Calculated properties

At the PBEsol on HSE06 geometries level, the Os_Ga defect in GaN (gallium mononitride) (charge +2, spin 1/2, about Cs symmetry, nucleus: Os with 4 N at 1.88 to 1.96 Å, part of the defect and with the most spin) shows an integrated spin magnetization in the atom's Voronoi volume of 0.550 electrons.

According to RPBE//rev-vdW-DF2, CHCCCHCO* dissociation to CHCCCHC* + O* at the (100) surface of iridium (remark: not checked against measurements) has a reaction energy E_rxn, non-interacting separate adsorbates of 0.52 eV.

According to hybrid DFT (HSE06), the Co_Ga defect in beta-gallium sesquioxide [C2/m] (6-fold O-coordinated Ga site, mean distance 2.00 Å, total magnetic moment 1 μB for q = +1 and 0 μB for q = 0) (remark: the spin is unsure; such values missed their lab check) has a luminescence band width at 0 K for capture of an electron by the defect with charge +1 of 0.51 eV.

According to harmonic transition-state theory on rev-vdW-DF2, the reaction MoCp(CO)2(NO)* → Mo(CO)2(NO)* + (Cp)* on Mo(110) precovered with 11.4 O per nm² (lateral cell area: 1.75 nm²) (remark: this method missed its lab check on clean surfaces' barriers; the layer rearranges into a higher form than its reference, and a lower one may exist; the layer has a lower arrangement that the search missed; may be too fast, as any rise to the separated fragments isn't counted) has a log10(kf/s⁻¹) at 200 °C of -22.5, a log10(kf/s⁻¹) at 300 °C of -16.3 and a log10(kf/s⁻¹) at 400 °C of -11.9.

According to HSE06+D3(BJ), an O dangling bond (backed by one Al and one H) with added H near the interface of amorphous Al2O3 on monolayer WSe2 (d_int = 1.9 Å (in a-Al2O3, from interface #2)) (remark: one site in one model; includes a wider rearrangement of the stack; a lower structure may be missing; not checked against measurements) has a passivation ΔE referenced to molecular H2, midgap Fermi level of single-layer WSe2, negative if exothermic of -0.78 eV.

According to r2SCAN+rVV10, an MFM capacitor of tetragonal (P4mm) KNbO3 (001) with its Ni-terminated NiAl(001) top and bottom electrodes shorted (16 cation-plane slab terminated by NbO2 at the bottom and KO at the top, NiAl electrodes (CsCl structure type) strained in-plane to the film, abrupt interfaces, single domain, P up (away from the bottom interface), planes counted starting at the interface P points away from) (remark: not checked against measurements) has a cation ⟨q_Bader⟩ in cation layer 7 of 2.85 e, a cation ⟨q_Bader⟩ in cation layer 8 of 0.83 e, a cation ⟨q_Bader⟩ in cation layer 9 of 2.85 e, a cation ⟨q_Bader⟩ in cation layer 10 of 0.83 e, a cation ⟨q_Bader⟩ in cation layer 11 of 2.85 e and a cation ⟨q_Bader⟩ in cation layer 12 of 0.83 e.

At the HSE06 on r2SCAN+rVV10 geometries level, an SnS-type monolayer of SnSiSe2 (Si and Se above, Sn and Se below) (in a form with no polar shift, on the polar form's lattice) (remark: not checked against measurements) shows an E_tot w.r.t. the polar form of 735.69 meV per 4-atom cell.

According to binary-encounter-Bethe (BEB) theory on G0W0 levels//ωB97X-D3(BJ), gaseous HfCl3(NiPr2) (name: trichloro(diisopropylamido)hafnium) (remark: not checked against measurements) has a total electron-impact ionization cross section at 70 eV of 33.7 Å², a total electron-impact ionization cross section at 100 eV of 32.5 Å², a total electron-impact ionization cross section at 200 eV of 25.5 Å², a total electron-impact ionization cross section at 500 eV of 14.8 Å² and a total electron-impact ionization cross section at 1000 eV of 8.91 Å².

At the hybrid DFT (HSE06) level, Si_Al-Y_Al in AlN (aluminium nitride) (charge 0, spin 1/2, about C1 symmetry, nucleus: Al with 4 N at 1.86 to 1.96 Å, 2.97 Å from the atom with the most spin) shows a ²⁷Al nuclear quadrupole coupling constant (NQCC) of 3.86 MHz, a quadrupolar asymmetry parameter ηQ of 0.82, an integrated spin magnetization in the atom's Voronoi volume of 0.111 electrons, a spin-up minus spin-down s occupation in the atom's PAW sphere of 0.001 electrons, a Np↑ − Np↓ in the atom's PAW sphere of 0.012 electrons and an integrated d spin density inside the atomic PAW sphere of 0.012 electrons.

At the RPBE level, Mo_Al at the Σ5(210)[001] STGB in RuAl (CsCl structure) (segregant areal density 0.84 nm^-2) (remark: not checked against measurements; the solute's site lies off the boundary plane) shows a most-stable-site segregation energy, bulk RuAl same-site reference, negative when bound of -0.05 eV.

At the RPBE on r2SCAN geometries level, La diffusion via vacancies in cubic NiAl (nickel monoaluminide) [Pm-3m] (on the Ni sublattice, in a pair with one Ni vacancy) (remark: the same calculation in r2SCAN missed its lab check; may not be converged with the cell's size) shows an activation energy for diffusion with a frozen-in vacancy concentration of 1.26 eV.

At the DFT (r2SCAN) level, the Na_Si defect in hexagonal Ti3SiC2 (titanium carbosilicide) [P63/mmc] shows a partial charge on sodium from Bader analysis of 0.69 e, a magnetic moment on the Na atom of 0.1 Bohr magnetons, a relaxation volume of 7.9 Å³, a minimum Na-Ti distance of 2.80 angstrom, a minimum Na-Si distance of 3.02 angstrom and a minimum Na-C distance of 3.61 angstrom.

At the hybrid DFT (HSE06) level, interstitial Ir in alpha-Al2O3 [R-3c] (in its lowest form at each charge) (remark: the same atoms are lower as another defect; not checked against measurements) shows a min eig(Pij), elastic dipole tensor, q = +3, EF − E_VBM = 0 (positive for expansion) of 15.8 eV, an intermediate principal value of the force dipole tensor (elastic dipole, positive for dilation of the crystal) in the +3 charge state, EF at the valence band top of 15.8 eV and a largest eigenvalue of the defect force-dipole tensor at charge +3, with the Fermi level at the valence band edge (positive when the defect expands the lattice) of 60.7 eV.

According to r2SCAN-D4/SMD//B3LYP-D4, the aqueous cleavage of the Si-H bond of Si(SiH3)3-H (a cluster model of silicon) by water (2 further explicit waters, in pure water, direct path with no adduct) (remark: this method missed its lab check; the change with temperature is unreliable) has a log10 of the per-bond transition state theory rate in s⁻¹ at 80 °C in pure H2O of -8.1 and a log10 of the per-bond transition state theory rate in s⁻¹ at 160 °C in pure H2O of -5.8.

At the DD-RSH-CAM level, the Na_Dy defect in cubic dysprosium sesquioxide (Wyckoff 8a site, 6-fold coordinated by O, mean neighbour distance 2.28 Å) shows a luminescence band width at 300 K for capture of an electron by the defect with charge -1 of 0.69 eV.

At the RPBE//rev-vdW-DF2 level, *CH3CH2I → *C2H5 + *I on CH3*-precovered Ru(0001), 5.9 CH3* nm⁻² (lateral cell area: 1.02 nm²) (remark: any barrier to entering the layer is left out) shows an ETS − E(gas-phase reactant) of 0.26 eV.

At the PBEsol on HSE06 geometries level, Se_As-V_Ga in GaAs (gallium monoarsenide) (charge -1, spin 1/2, about Cs symmetry, nucleus: Ga with 4 As at 2.43 to 2.48 Å, 2.43 Å from the atom with the most spin, mean of 2 alike) (remark: probably depends on the cell's size; rough, as it's sensitive to the k-mesh; the isotropic part lacks core polarization) shows a Fermi contact term for ⁶⁹Ga of -10.1 MHz and an anisotropic part (A∥ − a_iso)/2 of the ⁶⁹Ga hyperfine interaction of 1.76 MHz.

At the DFT (r2SCAN) level, an O atom (bonded to 2 In and 2 Ga at 1.89 to 2.42 Å) in amorphous In-Ga-Zn-O (In:Ga:Zn = 2:3:1) (pristine, quenched model 3) (remark: such values missed their lab check; a learned potential made the glass) shows an electric quadrupole coupling constant C_Q of the O-17 nucleus of 2.05 MHz and a ηQ of 0.41.

According to HSE06 on r2SCAN geometries, an O atom (bonded to 1 In and 3 Zn; 3.83 Å from the defect) at an O vacancy holding one H (charge +1; as H on metal; the missing O was bonded to 4 Zn; nearest metals Zn at 1.8 Å, Zn at 1.8 Å, Zn at 2.0 Å, Zn at 2.4 Å and Zn at 3.1 Å) in amorphous oxide of In and Zn in the atomic ratio 1:2 (remark: such values missed their lab check; a learned potential made the glass) has an electric quadrupole coupling constant C_Q of the O-17 nucleus of -2.01 MHz.

At the hybrid DFT (HSE06) level, a near-interface Ga vacancy, Al2SiO5 on (0001) GaN (d = 6.1 Å from interface 1 into GaN, (0001) Ga-face of GaN abutting Al2SiO5, NN: 4 N) (remark: one site in one model; this method missed its lab check) shows a Fermi level above the amorphous Al2SiO5 VBM at which charge states -1 and -2 have equal formation energy of 2.54 eV, a depth of the (-1/-2) defect level below the conduction band edge of amorphous Al2SiO5 of 3.18 eV, a -2/-3 trap level above the GaN valence band edge of 2.15 eV, an Ec − E(-2/-3), GaN of 1.06 eV, a Fermi level above the amorphous Al2SiO5 VBM at which charge states -2 and -3 have equal formation energy of 2.93 eV and a depth of the (-2/-3) defect level below the conduction band edge of amorphous Al2SiO5 of 2.78 eV.

At the r2SCAN with HSE06 band edges level, Cd on Zn's site in MgZn3Se4 [P-43m] (an ordered alloy) shows an only stable charge state of 0.00 e.

According to DFT (r2SCAN), Cr diffusion via vacancies in orthorhombic MoN (molybdenum mononitride) [Pnma] (replacing molybdenum, paired with a molybdenum vacancy, with b < c < a) has a net Bader charge of the Cr atom in the transition state of 1.36 e, a μ(Cr) at the transition state of 1.70 Bohr magnetons, a defect relaxation volume in the saddle-point configuration of -4.2 Å³, a d_min(Cr-N) at the TS of 2.03 angstrom and a d_min(Cr-Mo) at the TS of 2.41 angstrom.

According to r2SCAN+rVV10, the etch step SF4(g) → F (on 1 Mg) + SF3 (on 2 Mg and 1 O), with the surface's Mg-O parted (SF4 breaking its S-F bond) on (100) face of MgO with no preadsorbed species (1.41 nm² slab model) (remark: not checked against measurements) has a product energy relative to the separated reactants of -0.98 eV.

At the PBE0-D3(BJ)//ωB97X-D3(BJ) level, the gas-phase dissociative ionization e⁻ + NiF(iPr-amd) → NiF⁺ + iPr-amd + 2 e⁻ (iPr-amd: N,N'-diisopropylacetamidinato) (remark: not checked against measurements) shows a minimum energy thermochemically required for the reaction at 0 K of 13.08 eV.